DFT results

sodium gallium phosphide (Na3GaP2) [#72] was studied in r2SCAN shifted to the HSE06 gap, where its refractive index in the long-wavelength limit equals 2.63, its electronic dielectric constant equals 6.91, its refractive index n (λ = 589 nm) equals 3.23, its optical anisotropy Δn in the long-wavelength limit equals 0.171, its Δn(589 nm) equals 0.189 and its photon energy at which the direct absorption coefficient reaches 1 μm⁻¹ equals 2.07 eV.